Simulation summary

a 5-atom W cluster on bare NiAl(110) (lowest form found, unreacted with the surface) was studied in r2SCAN+rVV10 (remark: this method missed its lab check; rests on an intact structure that is metastable against reacting with the surface), where its energy gain per atom on clustering of isolated adatoms (positive if clustering is favourable) equals 1.76 eV, its reaction energy for cluster(N) → cluster(N−1) + isolated adatom, all adsorbed equals 1.70 eV, its per-atom energy with the bulk metal as zero equals 2.38 eV, its E_bind per atom, free-atom reference (positive = stable) equals 5.97 eV and its fragmentation energy, N → 3 + 2 atoms, both fragments adsorbed equals 2.81 eV. one water molecule incorporated either molecularly or dissociatively (two OH) in amorphous GaZnO of composition Ga:Zn = 1:2 (at a site beside a void where it rests at charge 0 as two hydroxyls, with O bonded to Ga at 1.92 Å, Zn at 2.00 Å, Zn at 2.19 Å, and O bonded to Ga at 1.86 Å, Zn at 1.95 Å) was studied in DFT-HSE06 (remark: a learned potential made the glass; not checked against measurements, and a related check on crystals missed; one site in one model), where its energy of the hydroxyl pair with respect to the undissociated molecule equals -0.24 eV. Within r2SCAN+rVV10, the band of the C-H stretch of CH3 bonded to C (the higher in wavenumber of 2 such; 2 modes per cell) at the reacting site after the step SiH3(NiPr2) → SiH3* + NiPr2* on clean Ru(0001) (in-plane cell area of 1.0 nm²) (remark: not checked against measurements; the product may have lower forms) is found to have an IIR per cell (E ⊥ surface) of 29 km/mol. Within PBE0-D3(BJ)//ωB97X-D3(BJ), the product complex of the vapor-phase ligand redistribution Rh(CH₂CHCH₂)₃ + TiCl₄ → Rh(CH₂CHCH₂)₂Cl + Ti(CH₂CHCH₂)Cl₃ (singlet state) (remark: not checked against measurements) is found to have a H − H(separated reactants) at 298 K of -23.9 kJ/mol. Within DFT-r2SCAN, the Ti_Hf-Liᵢ complex in monoclinic HfO₂ (P2₁/c, no. 14) (total magnetic moment 0 μB for q = +1 and 1 μB for q = 0) (remark: such barriers missed their lab check, and real ones can be far lower) is found to have an electron capture barrier from Marcus theory (initial charge state +1) of 0.16 eV. Ta transport along the coincidence interface of Rh(111) with SiO₂(0001) (α-quartz, O-terminated) (domain-matched at 13:4 surface unit cells, 13.9° twist, SiO₂ carrying strains of -1.5% and -1.5%) was studied in DFT-r2SCAN (remark: this method missed its lab check; an idealized interface; metastable, as the host can rebuild around the defect), where its interstitial or interstitialcy Ta defect energy, with the most stable Ta state there as zero equals 1.27 eV. Within collision theory for hard spheres 5 Å across, the gas-phase abstraction Sc(Me-amd)3 + OH → Sc(CH3NC(CH3)NCH2)(Me-amd)2 + H2O (Me-amd: N,N'-dimethylacetamidinate) (remark: not checked against measurements; no saddle was found, and the real rate may be far lower) is found to have an upper bound on log10 k_HPL at 100 °C (k in cm³/molecule/s) of -9.3, an upper bound on log10 k_HPL at 200 °C (k in cm³/molecule/s) of -9.2, an upper bound on log10 k_HPL at 300 °C (k in cm³/molecule/s) of -9.2 and an upper bound on log10 k_HPL at 400 °C (k in cm³/molecule/s) of -9.1. Within DFT-r2SCAN, Pb-substituted 4H-SiC (P63mc, 6.25% of Si atoms replaced, dopant density 3.0×10²¹ cm⁻³) (periodic array of neutral dopants, hexagonal site next to 4 C, undoped r2SCAN lattice, site symmetry 3m) (remark: not checked against measurements; another form is close in energy, and other methods may prefer it) is found to have an average Pb nearest-neighbor distance of 2.109 angstrom, a smallest first-neighbour distance around lead of 2.101 angstrom, a length of the longest bond between lead and its nearest neighbours of 2.135 angstrom, a deviation of the lead position from the ideal site of 0.04 angstrom, an average bond length of the replaced host atom before doping of 1.888 angstrom and a mean lattice strain Δa/a on cell relaxation of 1.342 %.